Computed values

1. WHfS$_2$Te$_2$ (P-6m2): r2SCAN theoretical electronic band gap 0.00 eV
2. TlAlPAs (P3m1), keeping the InAlPAs lattice: HSE06 theoretical electronic band gap 0.51 eV
3. Pb4S3Se (Pmmm): PBEsol0 theoretical electronic band gap 1.48 eV
4. Ta$_2$Nb$_3$C$_5$ (P-6m2), keeping the Ta$_2$Nb$_3$N$_5$ lattice: PBE theoretical electronic band gap 0.00 eV
5. Mg10GeBi (C2), +1.6% biaxial strain in the (001) plane: r2SCAN theoretical electronic band gap 0.00 eV
6. HfWSi$_4$ (F222): WC theoretical electronic band gap 0.00 eV
7. In$_2$GaAlS$_6$ (R3), P = 2 GPa: GW (G0W0@PBE) theoretical electronic band gap 1.62 eV
8. Sb (P63/mmc): r2SCAN+D4 theoretical electronic band gap 0.00 eV; vs observed: Sb (amorphous): band gap 0.1 eV